Relaxed structures from a DFT study of the reaction Al(CH3CH(CH2)CH3)3* → Al(CH3CH(CH2)CH3)2* + CH3CH(CH2)CH3* on Al-terminated RuAl(100) precovered with 13.6 O per nm²

They can include metastable forms and reference structures, such as a clean host or a free molecule. Learned potentials proposed many of the starting structures, and made any amorphous part.

A slab (Al72O22Ru54), relaxed in rev-vdW-DF2 with the first 72 atoms held:
148
Lattice="12.6974 0 0 0 12.6974 0 0 0 30" pbc="T T F"
Al 0 0 6
Al 4.233 0 6
Al 8.465 0 6
Al 2.116 2.116 6
Al 6.349 2.116 6
Al 10.581 2.116 6
Al 0 4.233 6
Al 4.233 4.233 6
Al 8.465 4.233 6
Al 2.116 6.349 6
Al 6.349 6.349 6
Al 10.581 6.349 6
Al 0 8.465 6
Al 4.233 8.465 6
Al 8.465 8.465 6
Al 2.116 10.581 6
Al 6.349 10.581 6
Al 10.581 10.581 6
Ru 2.116 0 7.496
Ru 6.349 0 7.496
Ru 10.581 0 7.496
Ru 0 2.116 7.496
Ru 4.233 2.116 7.496
Ru 8.465 2.116 7.496
Ru 2.116 4.233 7.496
Ru 6.349 4.233 7.496
Ru 10.581 4.233 7.496
Ru 0 6.349 7.496
Ru 4.233 6.349 7.496
Ru 8.465 6.349 7.496
Ru 2.116 8.465 7.496
Ru 6.349 8.465 7.496
Ru 10.581 8.465 7.496
Ru 0 10.581 7.496
Ru 4.233 10.581 7.496
Ru 8.465 10.581 7.496
Al 0 0 8.993
Al 4.233 0 8.993
Al 8.465 0 8.993
Al 2.116 2.116 8.993
Al 6.349 2.116 8.993
Al 10.581 2.116 8.993
Al 0 4.233 8.993
Al 4.233 4.233 8.993
Al 8.465 4.233 8.993
Al 2.116 6.349 8.993
Al 6.349 6.349 8.993
Al 10.581 6.349 8.993
Al 0 8.465 8.993
Al 4.233 8.465 8.993
Al 8.465 8.465 8.993
Al 2.116 10.581 8.993
Al 6.349 10.581 8.993
Al 10.581 10.581 8.993
Ru 2.116 0 10.489
Ru 6.349 0 10.489
Ru 10.581 0 10.489
Ru 0 2.116 10.489
Ru 4.233 2.116 10.489
Ru 8.465 2.116 10.489
Ru 2.116 4.233 10.489
Ru 6.349 4.233 10.489
Ru 10.581 4.233 10.489
Ru 0 6.349 10.489
Ru 4.233 6.349 10.489
Ru 8.465 6.349 10.489
Ru 2.116 8.465 10.489
Ru 6.349 8.465 10.489
Ru 10.581 8.465 10.489
Ru 0 10.581 10.489
Ru 4.233 10.581 10.489
Ru 8.465 10.581 10.489
Al 8.505 4.133 11.934
Al 6.297 6.314 11.932
Al 2.109 10.55 11.934
Al 10.593 10.604 11.925
Al 12.658 12.689 11.927
Al 4.239 0.011 11.978
Al 8.492 0.032 11.951
Al 6.398 2.119 11.971
Al 10.543 2.115 11.991
Al 2.124 2.179 12.021
Al 12.695 4.242 11.99
Al 4.287 4.281 12.003
Al 10.59 6.34 11.98
Al 2.146 6.42 11.97
Al 8.42 8.422 12.016
Al 0.057 8.456 11.969
Al 4.214 8.462 11.969
Al 6.318 10.512 11.987
Ru 10.607 8.509 13.328
Ru 8.471 10.591 13.35
Ru 2.05 12.677 13.324
Ru 12.664 2.097 13.374
Ru 4.304 2.156 13.38
Ru 10.578 4.242 13.445
Ru 2.137 4.38 13.414
Ru 8.379 6.149 13.412
Ru 0.026 6.372 13.449
Ru 6.265 8.351 13.417
Ru 0.003 10.581 13.402
Ru 4.171 10.613 13.428
Ru 6.397 12.637 13.386
Ru 10.579 12.676 13.424
Ru 8.418 2.087 13.514
Ru 2.186 8.498 13.486
Ru 6.537 4.299 13.574
Ru 4.286 6.329 13.567
Al 12.649 0.053 15.066
Al 10.608 2.13 15.116
Al 12.526 8.52 15.06
Al 10.492 10.55 15.058
Al 1.996 10.729 15.083
Al 8.497 12.58 15.14
O 5.386 7.382 15.246
Al 5.842 1.429 15.324
O 5.379 3.146 15.335
Al 3.684 3.68 15.294
Al 1.95 6.635 15.253
Al 3.002 0.996 15.441
O 3.154 5.347 15.358
Al 9.56 7.514 15.437
Al 6.967 6.589 15.523
Al 4.425 8.917 15.474
Al 7.41 9.541 15.482
Al 0.906 3.153 15.597
O 9.023 1.508 15.657
O 12.362 1.79 15.669
O 10.492 3.845 15.686
Al 9.015 4.886 15.659
O 2.793 8.149 15.668
O 10.784 8.85 15.665
O 0.465 10.062 15.663
O 3.657 10.617 15.71
O 8.74 10.801 15.68
O 11.079 12.122 15.658
O 1.659 12.49 15.694
O 0.205 6.893 15.781
Al 5.226 11.578 15.803
O 6.79 12.626 15.764
Al 11.758 5.364 15.931
O 2.533 2.576 16.179
O 8 8.013 16.184
O 4.497 0.496 16.251
O 5.886 9.958 16.285
O 7.449 5.141 16.389
O 10.22 6.168 16.376
O 0.356 4.435 16.577
